Simulation summary

Formula, Symmetry, Theory, Net magnetic moment [μB per atom]
Bi5Rh2O12, C2/m, r2SCAN, 0.00
Na5Ca3Sb2O10, P1, r2SCAN+U, 0.00
Y6TaO12, R-3, r2SCAN+rVV10, 0.05
Sr3(SH)4S, C2, r2SCAN+rVV10, 0.00